Simulation summary

formula & symmetry & theory & result \\
\hline
K₂AgPbBr₆ & P2₁/c & r2SCAN+rVV10 & atomic volume 31.7 Å³/atom \\
NiTi4O4(PO4)4 & P21/c & r2SCAN+U & electron effective mass me* along the a direction 12 mₑ; electron mass parallel to the b-axis 24 mₑ \\